Simulation summary

monoclinic Ga2AgCuW4 [Pm, no. 6], +3% biaxial strain in the (001) plane, other dimensions held
functional: r2SCAN meta-GGA
remark: doubtful
energy relative to the unstrained cell: 34.48 meV/atom

BaOsGeO6 [P-31m]
functional: r2SCAN meta-GGA
density of states within about 0.4 eV of the Fermi level: 0.792 states/eV per atom
energy relative to the P312 order: 145.6 meV/atom

HfMoPtS6 [P3m1]
functional: r2SCAN meta-GGA
calculated band gap: 0.0 eV

Cu2TiF6 [P-31m]
functional: rMS-RPBEl
mean electron effective mass: 3.79 m_e

trigonal Ge2Bi2S5 [P-3m1, no. 164]
functional: r²SCAN+rVV10
mean electron effective mass: 0.23 m_e

rhombohedral Na3LaTe3 [R-3, no. 148]
functional: PET-OMAD-S (machine-learned potential)
volume: 35 Å³/atom

Ni3Fe [P63/mmc]
functional: r2SCAN meta-GGA
density: 8.887 g/cm³
mean distance to the nearest neighbour: 2.468 Å
lattice constant a: 4.976 Å
lattice constant c: 4.041 Å
shortest distance from Ni to another atom: 2.461 Å

trigonal RuCs2F6 [P-3m1, no. 164]
functional: BLYP
elastic constant C44: 6.74 GPa
largest spin moment on one atom: 1.474 μB
Poisson's ratio (Hill average): 0.338
longitudinal speed of sound in a polycrystal: 2.647 km/s
transverse speed of sound in a polycrystal: 1.309 km/s
elastic Debye temperature: 160.3 K

orthorhombic Co13Rh3 [Cmm2, no. 35]
functional: r2SCAN meta-GGA
density of states within about 0.4 eV of the Fermi level: 0.849 states/eV per atom
spin polarisation near the Fermi level: -57.52 %
largest spin moment on one atom: 1.949 μB

tetragonal MoRb2OCl5 [I4mm, no. 107]
functional: OFR2
remark: doubtful
mean electron effective mass: 2.02 m_e

stannite Cu2ZnSiTe4 [I-42m], +2.4% biaxial strain in the (001) plane
functional: SevenNet-l3i5 (machine-learned potential)
volume: 28 Å³/atom

trigonal W4Ta2C3N3 [P3m1, no. 156]
functional: TM
density of states within about 0.4 eV of the Fermi level: 0.245 states/eV per atom